Task: estimate the MS2 result for Cs$_{2}$KRbTe$_{6}$ (Cm).
Answer: energy of mixing from CsRbTe3 and CsKTe3 in the Cmc21 structure 0.654 meV/atom